First-principles data

Formula & System & Functional & Result \\
\hline
baddeleyite-type hafnium oxide & B-on-Hf substitution, charge state +3, B relaxed off-center, resembling an interstitial–vacancy pair & PBEsol & closest B···O contact distance among O atoms adjacent to B or to its site before relaxation 1.40 Å; radial force constant for the shortest B–O contact (counting O atoms neighbouring B or its unrelaxed site) 19.0 eV/Å²; distance r(B–O) to the 2nd nearest of the O atoms adjacent to B or to its site before relaxation 1.43 Å; spring constant for stretching between boron and the 2nd closest oxygen atom adjacent to it or to its initial position 15.6 eV/Å²; B–O distance for the 3rd nearest O atom among the neighbors of B and of its initial site 1.46 Å; B–O bond-stretching force constant (3rd closest O atom among the neighbours of B and of its original site) 11.6 eV/Å² \\
corundum-type gallium oxide & B-on-Ga substitution, charge state +4, B relaxed off-center & r²SCAN & 6th shortest B···O contact distance among O atoms adjacent to B or to its initial position 2.49 Å \\